H2O + Si(OSiH$_{3}$)$_{2}$(OH)-OH (SiO$_{2}$ cluster model) in water, fourth transition state of Si-O bond cleavage, 3 further explicit waters, in pure water, associative path; at this point: Si-O breaks
functional: B3LYP-D4/C-PCM
interatomic distance r(Si-O) for the bond to the departing group: 2.271 Å
magnitude of the imaginary vibrational frequency: 127 1/cm

fourth intermediate in the aqueous cleavage of the Si-O bond of Si(NH2)2(OH)-OSiH3 (a cluster model of silicon oxynitride) by water (helped by NH3), 3 further explicit waters, etchant at 1 mol/L, associative path; at this point: adduct
functional: B3LYP-D4/C-PCM
interatomic distance r(Si-O) for the bond to the departing group: 1.655 Å

third intermediate in the aqueous cleavage of the Si-O bond of SiF3-OAl(OH)2(H2O) (a cluster model of a silicate of Al) by water (helped by H3PO4), 3 further explicit waters, etchant at 1 mol/L, associative path; at this point: adduct
functional: B3LYP-D4/C-PCM
interatomic distance r(Si-O) for the bond to the departing group: 1.827 Å

third intermediate in the aqueous cleavage of the Si-O bond of Si(NH2)3-OSiH3 (a cluster model of silicon oxynitride) by F⁻ with NH4⁺, 3 further explicit waters, etchant at 1 mol/L, its parts already together, associative path; at this point: adduct
functional: B3LYP-D4/C-PCM
interatomic distance r(Si-O) for the bond to the departing group: 1.748 Å
Si–F bond distance (new bond): 1.747 Å
angle between the newly formed bond and the leaving-group bond: 90 °